r²SCAN+rVV10 gives Pd (Fm-3m) (remark: doubtful) a density of states within about 0.4 eV of the Fermi energy of 1.567 states/eV per atom.
PBEsol gives Li (Im-3m) (started as bcc) a density of states within about 0.4 eV of the Fermi energy of 0.483 states/eV per atom, an arithmetic mean of the Voigt and Reuss shear moduli of 4.18 GPa, an aggregate Young's modulus Y (VRH) of 11.36 GPa, an elastic stiffness coefficient c<sub>11</sub> of 14.50 GPa, an elastic stiffness coefficient c<sub>12</sub> of 13.05 GPa and an elastic stiffness coefficient c<sub>44</sub> of 10.71 GPa. In the lab, Li (Im-3m) shows a shear modulus of 4.23 GPa (bcc), a Young's modulus of 11.47 GPa (bcc, 83 K), a C11 of 13.4 GPa (single crystal, 298 K), a C12 of 11.4 GPa (single crystal, 298 K, adiabatic) and a C44 of 8.8 GPa (bcc, 298 K).
PBEsol predicts that B2 ScCu (Pm-3m, No. 221) has a density of states within about 0.4 eV of the Fermi energy of 0.818 states/eV per atom, an arithmetic mean of the Voigt and Reuss shear moduli of 43.65 GPa, an aggregate Young's modulus Y (VRH) of 114.2 GPa, an elastic stiffness coefficient c<sub>11</sub> of 143.1 GPa, an elastic stiffness coefficient c<sub>12</sub> of 77.57 GPa and an elastic stiffness coefficient c<sub>44</sub> of 52.88 GPa.
LDA predicts that Sc<sub>2</sub>SeS (P4/mmm, No. 123) has a density of states within about 0.4 eV of the Fermi energy of 0.514 states/eV per atom.
PBEsol gives BaZn (R-3m, No. 166) a density of states within about 0.4 eV of the Fermi energy of 0.827 states/eV per atom, an arithmetic mean of the Voigt and Reuss shear moduli of 16.78 GPa, an aggregate Young's modulus Y (VRH) of 40.99 GPa, an elastic stiffness coefficient c<sub>11</sub> of 48.57 GPa, an elastic stiffness coefficient c<sub>12</sub> of 13.33 GPa and an elastic stiffness coefficient c<sub>13</sub> of 10.90 GPa.
PBEsol gives CsCl-type VRu (remark: doubtful) a density of states within about 0.4 eV of the Fermi energy of 1.388 states/eV per atom.
revPBE predicts that hcp Mg (P63/mmc) has a density of states within about 0.4 eV of the Fermi energy of 0.378 states/eV per atom.
SCAN gives δ-hafnium nitride a density of states within about 0.4 eV of the Fermi energy of 0.293 states/eV per atom.
LDA gives rock salt zirconium carbide (Fm-3m, No. 225) a density of states within about 0.4 eV of the Fermi energy of 0.164 states/eV per atom, a Drude plasma energy ħω_p averaged over directions of 3.218 eV and a direction-averaged ρλ of 30.56 10⁻¹⁶ Ω m².
PBEsol gives Sr<sub>3</sub>Ca (Pm-3m, No. 221) a density of states within about 0.4 eV of the Fermi energy of 1.368 states/eV per atom, an arithmetic mean of the Voigt and Reuss shear moduli of 6.64 GPa, an aggregate Young's modulus Y (VRH) of 17.11 GPa, a maximum zone-centre vibrational frequency of the computational cell of 125.6 1/cm, a mixing energy relative to Ca and Sr in the Fm-3m structure of 11.99 meV/atom and a polycrystalline Poisson's ratio ν (Hill average) of 0.288.
LDA (VWN) gives B2 RuAl (Pm-3m) a density of states within about 0.4 eV of the Fermi energy of 0.728 states/eV per atom.
PBEsol predicts that ZrInN2 (P4/nmm) (2 + 2 superlattice) has a density of states within about 0.4 eV of the Fermi energy of 0.196 states/eV per atom.
rSCAN gives LaPb<sub>3</sub> (Pm-3m, No. 221) a density of states within about 0.4 eV of the Fermi energy of 0.575 states/eV per atom.
PBEsol gives α-calcium a density of states within about 0.4 eV of the Fermi energy of 1.172 states/eV per atom, an arithmetic mean of the Voigt and Reuss shear moduli of 7.91 GPa, an aggregate Young's modulus Y (VRH) of 20.69 GPa, an elastic stiffness coefficient c<sub>11</sub> of 22.62 GPa, an elastic stiffness coefficient c<sub>12</sub> of 15.65 GPa and an elastic stiffness coefficient c<sub>44</sub> of 13.56 GPa. In experiments on it, the shear modulus is 7.9 GPa, the Young's modulus is 20 GPa (fcc), the C11 is 27 GPa, the C12 is 18 GPa and the C44 is 14 GPa (single crystal).
rSCAN predicts that NbW (Pm-3m, No. 221) has a density of states within about 0.4 eV of the Fermi energy of 0.605 states/eV per atom.
PBEsol gives rock salt scandium monoselenide (Fm-3m, No. 225) a density of states within about 0.4 eV of the Fermi energy of 0.574 states/eV per atom and a maximum zone-centre vibrational frequency of the computational cell of 248.1 1/cm.
LDA predicts that molybdenum (Mo) (Im-3m, No. 229) has a density of states within about 0.4 eV of the Fermi energy of 0.631 states/eV per atom.
rSCAN predicts that CuPt (P4/mmm, No. 123) (remark: doubtful) has a density of states within about 0.4 eV of the Fermi energy of 0.760 states/eV per atom.
r²SCAN+rVV10 predicts that rock salt yttrium antimonide has a density of states within about 0.4 eV of the Fermi energy of 0.124 states/eV per atom.
revTPSS predicts that YAg (R-3m) has a density of states within about 0.4 eV of the Fermi energy of 0.831 states/eV per atom.
AM05 predicts that LiCu3 (Pm-3m) has a density of states within about 0.4 eV of the Fermi energy of 0.286 states/eV per atom.
r2SCAN gives fcc lanthanum (Fm-3m, No. 225) a density of states within about 0.4 eV of the Fermi energy of 1.557 states/eV per atom.
PBEsol predicts that AlB2-type molybdenum diboride has a density of states within about 0.4 eV of the Fermi energy of 0.466 states/eV per atom, an arithmetic mean of the Voigt and Reuss shear moduli of 173.4 GPa, an aggregate Young's modulus Y (VRH) of 440.9 GPa, an elastic stiffness coefficient c<sub>11</sub> of 624.9 GPa, an elastic stiffness coefficient c<sub>12</sub> of 141.5 GPa and an elastic stiffness coefficient c<sub>13</sub> of 235.4 GPa. When MoB2 (phase not stated) is measured, the Young's modulus is 569 GPa.
PBEsol gives VMo<sub>2</sub>B<sub>6</sub> (R-3m, No. 166) a density of states within about 0.4 eV of the Fermi energy of 0.473 states/eV per atom and a maximum zone-centre vibrational frequency of the computational cell of 891.2 1/cm.